With LAK ΔSCF on r2SCAN geometries, we obtain for a Ta atom (bonded to 5 N at 2.21 to 2.26 Å and 1 Ta at 2.87 Å; 3.0 Å from the defect's centre; 2.1 Å into the electrode from the electrode's outer plane) at O on N's site (0.9 Å outside the electrode's outer plane) in a stack of TaN(001)/a-HfO2/TaN(001) (+4.8 O/nm²) (remark: atoms' shifts narrowly missed their lab check; one small model of the interface; the stack has a lower, rebuilt form) a Ta 4f XPS binding energy difference (solid vs. Fermi level minus gas-phase TaF5 vs. vacuum level) of -12.05 eV and a Ta 4f XPS chemical shift from the mean line of the electrode interior in the defect-free stack of -0.27 eV.